Compound  Space group  Method  Average volume per atom [Å³ per atom]
Fe3CoPt4  P4/mmm  SevenNet-l3i5 (machine-learned potential)  14
triclinic ordered Ta1.5Nb0.5Ru  #2  r2SCAN  17
tetragonal Nb5V4  #139  PET-OMat-S (machine-learned potential)  16
tetragonal AuGaS2  #84  r2SCAN  29